First-principles data

r²SCAN predicts that cubic Ti$_{3}$SbH$_{3}$ (Pm-3n, #223) (element: H) has an energy above rivals once emptied of H of -35 meV per atom.

r²SCAN gives tetragonal LaAlSiH (I4$_{1}$md, #109) (element: H) an energy above rivals once emptied of H of -56 meV per atom.